Task: estimate the HSE06 result for F on O's site next to Si on La's site in hexagonal La2O3 (space group P-3m1) (charge +1, spin 1/2, on the O site with 6 La at a mean 2.73 Å, about C1 symmetry, nucleus: La with 7 O at 2.33 to 2.77 Å, 6.69 Å from the atom with the most spin) (remark: hardly checked against measurements for such a metal; this charge is never the stable one; the cell is far too small for this state; the orbital term is left out, and may be large; the isotropic part lacks core polarization).
Answer: isotropic ¹³⁹La hyperfine coupling a 24.6 MHz and axial ¹³⁹La hyperfine coupling b (A∥ = a + 2b) -0.39 MHz